First-principles data

initially bare NbN(100), after replacing 2.6 N per nm² by O, 0.78 nm² cell
functional: r2SCAN+rVV10
remark: a rebuilt layer, which a real surface needn't reach; from a provisional projection
arithmetic mean of the O-Nb ICOHP over added O atoms bonded to 1 Nb: -11.88 eV
mean ICOBI per O–Nb bond, added O with 1 Nb neighbours: 1.97